DFT results

Within DFT-PBEsol, trigonal ordered Ge0.375Si0.625 in P3m1, No. 156 ((0001) in-plane biaxial strain of -0.5%) is found to have a strain normal to the (0001) plane of 0.175 %.
rhombohedral Na2HCl in R-3m, No. 166 ((10-10) in-plane biaxial strain of -0.5%) was studied in PET-OMat-S+D3(BJ) (machine-learned potential) (remark: without LO-TO splitting), where its top optical phonon equals 701 cm-1.
orthorhombic Cu12Sn3Sb (copper tin antimonide) in Pmm2, No. 25 ((001) in-plane biaxial strain of +1.5%) was studied in DFT-r2SCAN, where its volume equals 14.2 Å³/atom.
Within DFT-r2SCAN, rhombohedral Hf2W3N5 (hafnium tungsten nitride) in R-3m, No. 166 (remark: doubtful: it includes the strain energy of another functional's geometry) is found to have an energy of formation of -0.66 eV/atom.